Simulation summary

compound; symmetry; case; method; remark; result
Ni3Si; Pm-3m; Ni on Si's site; r2SCAN + defect scattering theory; "not checked against measurements; it's magnetic in only some functionals"; residual resistivity in the dilute limit 61.1 μΩ cm per at.%
HfSiO4; I4_1/amd; Sn on the Hf site, charge 0; r²SCAN; "such values missed their lab check; the frozen core may make Si's shifts 10 to 20% too large"; "initial-state Si 2p binding-energy shift from the perfect crystal (mean over 2 atoms 3.0 Å from the defect's centre) -0.03 eV; initial-state Si 2p binding-energy shift from the perfect crystal (mean over 4 atoms 3.6 Å from the defect's centre) 0.08 eV"
Mg and Hf co-doped wurtzite AlN (25% and 25% of cation sites, respectively); -; stress-free, one quasi-random Al24Mg12Hf12N48 cell; GGA-PBEsol; -; longitudinal sound speed along c at open circuit 6.37 km/s
CH3O adsorbed on Al/Rh-terminated RhAl(110); -; -; r2SCAN+rVV10//rev-vdW-DF2; the same calculation in rev-vdW-DF2 missed its lab check; formation energy (against CH4(g), H2O(g) and H2(g)) 0.30 eV
amorphous mixed oxide of indium, gallium and zinc in the atomic proportions 2:1:1; -; "O atom (bonded to 3 In and 1 Zn; 2.81 Å from the defect) at an O vacancy holding two H (charge +2; as one H on metal and a hydroxyl; the missing O was bonded to 2 In and 2 Zn; nearest metals Zn at 1.9 Å, In at 2.2 Å, In at 2.2 Å, Zn at 2.6 Å and Zn at 3.5 Å)"; r²SCAN; "not checked against measurements; a learned potential made the glass; without the cell's charged background, about 0.2 eV higher per unit of positive charge; with the core hole its sign may differ"; "initial-state O 1s binding-energy shift (relative to its element's mean in the defect-free film) 0.32 eV; initial-state O 1s binding-energy shift (relative to the same atom without the defect) 0.22 eV"
F2 adsorbed on bare NiSi(010), in the setting Pnma, whose b is the shortest axis; -; coverage 0.89 per nm², reacted: split into 2 × F (on Si), 1 F-F bond opened; r2SCAN+rVV10; "the thin slab distorts; the surface is metastable, as it has a lower form"; nonlocal dispersion term of the adsorption energy -0.10 eV
Al(CH3CH(CH2)CH3)2(CH3) adsorbed on Al-terminated Al3Ta(110); -; -; detailed balance with unit sticking on optB88-vdW//rev-vdW-DF2; "the same calculation in rev-vdW-DF2 missed its lab check on binding energies; a bond is so stretched that an adsorbate may be little more than its pieces"; "log10 of the desorption rate constant in s⁻¹ (200 °C) 4.2; log10 of the desorption rate constant in s⁻¹ (300 °C) 6.9; log10 of the desorption rate constant in s⁻¹ (400 °C) 8.7"
amorphous mixed oxide of indium, gallium and zinc in the atomic proportions 1:3:2; -; "Ga atom (neighbours O at 1.81, 1.83 and 1.88 Å; H at 1.56 Å; nearest metal Ga at 3.02 Å; 1.56 Å from the defect) at an O vacancy holding one H (charge +1; as H on metal; the missing O was bonded to 2 Ga and 1 Zn; nearest metals Ga at 1.7 Å, Zn at 1.9 Å, Ga at 2.1 Å, Ga at 2.9 Å and In at 3.5 Å)"; r²SCAN; "not checked against measurements; a learned potential made the glass; without the cell's charged background, about 0.2 eV higher per unit of positive charge; with the core hole its sign may differ"; "initial-state Ga 1s binding-energy shift (relative to its element's mean in the defect-free film) 0.15 eV; initial-state Ga 1s binding-energy shift (relative to the same atom without the defect) 0.35 eV"
uncharged aqueous species [SnCl(OH)(H2O)2]; -; seesaw, singlet; ωB97M-V/SMD//B3LYP-D4 with no outer waters; -; "Wiberg bond order from Sn to Cl 0.67; Wiberg bond order from Sn to hydroxide 0.63; lowest Wiberg bond order from Sn to water 0.19; highest Wiberg bond order from Sn to water 0.20"
substrate-free Hf0.5Zr0.5O2 film 7 cation layers thick, cut parallel to the (110) plane of the tetragonal P42/nmc crystal; -; indexed on a 3.6 × 3.6 × 5.2 Å cell, Hf and Zr in alternate planes, bare; PBEsol on r2SCAN+rVV10 geometries; not checked against measurements; energy of the crystal that it was cut from relative to the bulk monoclinic (P21/c) phase 106.6 meV per cation
methylated amorphous SiO2 (a model of SiOCH), with 2.8 Si-CH3 and 1.4 OH per nm²; -; "reaction [C8H18O3P]* + Ru(tmm)(CO)3 → [C8H18O3P]Ru(tmm)(CO)2* + CO (Ru(tmm)(CO)3 = tricarbonyl(trimethylenemethane)ruthenium) at a full inhibitor layer of octylphosphonic acid (bound by OctPO3H2 + OH* → PC8H18O3* + H2O; 0.7 per nm²), 1.45 nm² cell, gas at 10 Pa"; transition-state theory on rev-vdW-DF2//r2SCAN+rVV10; "not checked against measurements; one patch of a glass that a learned potential made; the separated products may be too high; the slab may have a lower form; with estimated vibrations"; "Arrhenius activation energy of desorption of the gaseous product (250 °C) 0.17 eV; log10 of the rate constant of desorption of the gaseous product in s⁻¹ (250 °C) 12.3"
Al(CH3CH(CH2)CH3)I2 adsorbed on Al-terminated γ-TiAl(110); -; -; r2SCAN+rVV10//rev-vdW-DF2; "the same calculation in rev-vdW-DF2 missed its lab check; some starts fell apart, so it may be short-lived; the slab's lower magnetic state isn't used"; "adsorption energy (negative if bound) -2.08 eV; formation energy (against Al(s), CH4(g), HI(g) and H2(g)) -1.24 eV"
SiO2 on 4H-SiC(1-100); -; "interstitial H (charge +1; 0.5 Å into the amorphous SiO2 from the interface; nearest its centre are H at 0.0 Å, O at 1.0 Å and O at 1.5 Å) in a stack"; PBEsol on HSE06 geometries; "atoms' shifts narrowly missed their lab check; one small model of the interface"; "initial-state O 1s binding-energy shift caused by the defect (one atom 1.0 Å from the defect's centre) 2.69 eV; initial-state O 1s binding-energy shift caused by the defect (one atom 1.5 Å from the defect's centre) 1.53 eV; initial-state C 1s binding-energy shift caused by the defect (one atom 2.2 Å from the defect's centre) 1.09 eV; initial-state Si 2p binding-energy shift caused by the defect (one atom 2.4 Å from the defect's centre) 1.18 eV; initial-state Si 2p binding-energy shift caused by the defect (one atom 2.5 Å from the defect's centre) 0.74 eV; initial-state Si 2p binding-energy shift caused by the defect (one atom 2.6 Å from the defect's centre) 0.88 eV"
aqueous cleavage of the Si-O bond of Si(OH)2(O⁻)-OSiH3 (a cluster model of SiO2 in an alkali) by OH⁻; -; 3 further explicit waters, etchant at 1 mol/L, associative path; B3LYP-D4/C-PCM; "this method missed its lab check; continuum solvation is poor at so high a charge"; Gibbs energy rise at 25 °C (between the two points that set ωB97M-V's barrier) 68.0 kJ/mol
gaseous LuMe; -; name: methyllutetium; ωB97M-V//ωB97X-D3(BJ); -; "Lu 6s share of the orbital emptied by vertical ionization 73 %; Lu 5d share of the orbital emptied by vertical ionization 8 %; C 2p share of the orbital emptied by vertical ionization 7 %; share of the orbital emptied by vertical ionization that lies outside the free atoms' occupied shells 9 %; root-mean-square radius of the orbital emptied by vertical ionization 2.1 Å"
beta-Si3N4; P63/m; Sb on Si's site, charge -1, Sb relaxed off the site, like an interstitial beside a vacancy, no free-carrier scattering, 1e20 defects/cm³, 300 K, relaxation-time approximation; r2SCAN + T-matrix and Boltzmann transport; "this method missed its lab check on dopants that give free carriers; the defect's scattering is probably a little low; this method makes the pure crystal's conductivity far too high"; "phonon frequency (below which 50% of the heat is carried) 2.7 THz; phonon mean free path (below which 50% of the heat is carried) 150 nm"